First-principles data

HSE06 ΔSCF on r2SCAN+rVV10 geometries run on pristine β-Si₃N₄(0001), N atom (bonded to 2 H and C, and to Si of the surface) of intact adsorbed aniline, coverage = 0.67/nm2 (remark: its lab check passed, but had no case like this; the surface is metastable, as it has a lower form) finished: N 1s core-level binding energy (CLBE, from the surface's pre-adsorption vacuum level, aligned to one measured peak) = 407.37 eV, ΔEB(N 1s) relative to the substrate line = 4.71 eV